Computed values

1. Pb₂InAgLi₄ (R-3m): PET-OMat-S (machine-learned potential) lowest optical phonon frequency at Γ (imaginary shown as negative) 37.42 cm^-1
2. Hf₂CaBaO₆ (P4/mmm): PBEsol lowest optical phonon frequency at Γ (imaginary shown as negative) -131.7 cm^-1
3. PbGeSe₃ (P3m1): rVV10 lowest optical phonon frequency at Γ (imaginary shown as negative) 29.81 cm^-1
4. MgCs₂AsI (Ima2): PET-OMat-S (machine-learned potential) lowest optical phonon frequency at Γ (imaginary shown as negative) 24.09 cm^-1
5. HgCd₅S₃Se₃ (Cm): MACE-MPA-0 (machine-learned potential) lowest optical phonon frequency at Γ (imaginary shown as negative) 22.82 cm^-1
6. Pt₂GeSi (Pmn2₁): MACE-MPA-0 (machine-learned potential) lowest optical phonon frequency at Γ (imaginary shown as negative) 25.15 cm^-1
7. CsCl-type nickel monoaluminide, uniaxial strain ε = -2% along [111]: EAM (force field) lowest optical phonon frequency at Γ (imaginary shown as negative) 269.1 cm^-1
8. HgCd₃S₄ (P3m1): PET-OMAD-S (machine-learned potential) lowest optical phonon frequency at Γ (imaginary shown as negative) 24.41 cm^-1
9. HgMgLi₂ (Fm-3m): PET-MAD-S 1.6 (machine-learned potential) lowest optical phonon frequency at Γ (imaginary shown as negative) 118.0 cm^-1
10. Cs2AgGaCl6 (P-3m1), +2.4% uniaxial strain along [0001], other dimensions held: PBE lowest optical phonon frequency at Γ (imaginary shown as negative) 30.08 cm^-1
11. Sn₅Ge₂Si₃ (R3m): PET-MAD-S 1.6 (machine-learned potential) lowest optical phonon frequency at Γ (imaginary shown as negative) 30.88 cm^-1
12. Cu₃CdS₂Se₂ (P3m1): PET-OMAD-S (machine-learned potential) lowest optical phonon frequency at Γ (imaginary shown as negative) 36.09 cm^-1